Compound & Symmetry & Case & Theory & Result \\
\hline
monoclinic scandium indium oxide (Sc$_7$InO$_{12}$) & Pm & - & r2SCAN & wavenumber of the lowest-lying optical phonon at the Brillouin zone centre (negative if imaginary) -34.92 cm-1; mean high-frequency relative permittivity 5.082; mean long-wavelength refractive index 2.254 \\
rhombohedral CIN & R3m & under 3 GPa pressure & HSE06+D3 & volume strain ε$_V$ -23.32 % \\
Cd6Te5Se & Cm & +2.25% biaxial strain in the (010) plane & bond-order (force field) & cell volume per atom 34 A^3/atom \\
rhombohedral CdBa$_2$TeO$_6$ & R$\bar{3}$ & biaxially strained by +1.2% in the (0001) plane & PBEsol & ε$_s$ 19 \\
cubic strontium lutetium sulfide (SrLu$_2$S$_4$) & Fd$\bar{3}$m & - & r2SCAN & wavenumber of the lowest-lying optical phonon at the Brillouin zone centre (negative if imaginary) 54.87 cm-1; mean high-frequency relative permittivity 4.641; mean long-wavelength refractive index 2.154; refractive index difference n$_e$ − n$_o$ 0.000 \\
orthorhombic TiAgNaRb$_2$Se$_4$ & C222 & under 8 GPa pressure & PBEsol & cell volume per atom 24 A^3/atom \\
cubic barium calcium yttrium oxide (BaCaY$_4$O$_8$) & F$\bar{4}$3m & - & r2SCAN+D3(BJ) & E$_{form}$ -3.6 eV per atom \\
tetragonal PbCdAgNaO$_4$ & I$\bar{4}$ & - & r2SCAN & wavenumber of the lowest-lying optical phonon at the Brillouin zone centre (negative if imaginary) 36.70 cm-1 \\
monoclinic potassium hexabromohafnate (K$_2$HfBr$_6$) & C2/m & at the lattice parameters of Tl$_2$HfBr$_6$ & r2SCAN & mean high-frequency relative permittivity 3.165; mean long-wavelength refractive index 1.779 \\
tetragonal zinc beryllium selenide (ZnBeSe$_2$) & I$\bar{4}$2d & shear strain of +3% between the [110] and [001] directions & DD-r2SCANH & calculated minimum direct band gap 3.982 eV \\
rhombohedral lutetium cobalt hydride (LuCoH$_6$) & R$\bar{3}$m & +2.25% biaxial strain parallel to (0001), zero out-of-plane strain & PET-OMAD-S+D3(BJ) (machine-learned potential) & strain energy E$_s$ 6.368 meV per atom; mean in-plane normal stress in the tension-positive convention 5.655 GPa \\
monoclinic Sn$_3$SiGe$_4$ & Cm & uniaxial strain ε = -3% along [001] & HSE06 & cell volume per atom 27 A^3/atom \\